DFT results

* zincblende gallium monoarsenide, platinum-for-gallium substitution (Pt_Ga), charge +1, spin 1, about Cs symmetry, nucleus: Pt with 4 As at 2.42 to 2.44 Å, part of the defect and with the most spin: r²SCAN on HSE06 geometries (remark: transition-metal guests' couplings missed their lab check; the ground state is unsure; sensitive to the k-mesh; the orbital term is left out, and may be large; in a test radical the isotropic part was over 25% off the all-electron value) axial component (A∥ − A_iso)/2 of the ¹⁹⁵Pt hyperfine tensor -90.6 MHz
* zincblende gallium monophosphide, platinum-for-gallium substitution (Pt_Ga), charge +1, spin 1, about Cs symmetry, nucleus: Pt with 4 P at 2.31 to 2.34 Å, part of the defect and with the most spin: r²SCAN on HSE06 geometries (remark: transition-metal guests' couplings missed their lab check; the ground state is unsure; the orbital term is left out, and may be large; in a test radical the isotropic part was over 25% off the all-electron value) axial component (A∥ − A_iso)/2 of the ¹⁹⁵Pt hyperfine tensor -104 MHz